Calculated properties

Q: What does PET-OMat-S (machine-learned potential) give for CaLaGdCu6 (space group P6/mmm)?
A: The VRH shear modulus G is 17.52 GPa, the VRH-averaged elastic modulus E is 47.96 GPa, the frequency of the highest optical mode at Γ in the computed cell is 217.3 cm⁻¹, the configurational energy (P-6m2 ordering taken as zero) is 0.633 meV/atom, the νH is 0.368 and the longitudinal sound velocity vl (polycrystalline) is 3.548 km s⁻¹.

Task: estimate the r2SCAN+D3(BJ) result for C6H14O5 (space group C2) (P = 3 GPa) (remark: doubtful).
Answer: CBM effective mass 3.22 m₀

Q: What does TM give for Ta2Ru4NiIr (space group P4/mmm)?
A: The electronic density of states near the Fermi level (within about 0.2 eV) is 0.984 states/eV per atom.

Q: What does optPBE-vdW give for Ru2Ir9Co (space group P4/mmm) (remark: doubtful)?
A: The largest local magnetic moment (spin contribution) is 0.510 μB.